DFT (r2SCAN) predicts that PdRb2Se2(1 0 0) surface in No. 71 (7.6 Å film) has an ionisation energy of 2.8 eV.
DFT-PBEsol gives ordered In0.75Ga0.25P0.5Sb0.5(11-20) surface in No. 160 (4.3 Å film) an ionisation energy of 5.1 eV.
hybrid DFT (HSE06) predicts that the (110) surface of Hg2SeTe in I-42d (9.0 Å film) has an ionisation energy of 5.6 eV.
mBEEF gives an ultrathin sheet of Se10SnZr4 an ionisation energy of 6.4 eV.
DFT-PBEsol predicts that BrF3K2Pd(0 1 0) surface in No. 38 (14.8 Å film) has an ionisation energy of 4.6 eV.
HSEsol gives an ultrathin sheet of ordered BiSbSe0.5S0.5Te2 an ionisation energy of 5.6 eV.
HISS+SOC predicts that BaBiFMg(1 0 0) surface in No. 129 (7.0 Å film) has an ionisation energy of 3.4 eV.
DFT (r2SCAN) gives CrLiSe2(10-10) surface in No. 164 (9.5 Å film) an ionisation energy of 5.6 eV.
DFT (LDA) gives Cs2H4Pd(1 0 0) surface in No. 136 (15.3 Å film) an ionisation energy of 4.4 eV.
DFT (r2SCAN) predicts that ordered MgSe0.25Te0.75(11-20) surface in No. 160 (8.9 Å film) has an ionisation energy of 6.2 eV.
mBEEF predicts that a sheet of CaS2C2O6F6 in R-3 (1 layer) has an ionisation energy of 8.6 eV.
DFT (r2SCAN) gives BaMgO5Y2(1 0 0) surface in No. 71 (7.5 Å film) an ionisation energy of 4.2 eV.